Calculations on an O atom (bonded to 2 In and 2 Zn at 1.99 to 2.31 Å) in low-density a-InGaZnO4 (ρ = 4.75 g/cm³) (defect-free, quenched sample 3) with r²SCAN (remark: such values missed their lab check; a learned potential made the glass) yield a C_Q(¹⁷O) of 2.29 MHz and an EFG asymmetry parameter η of 0.75.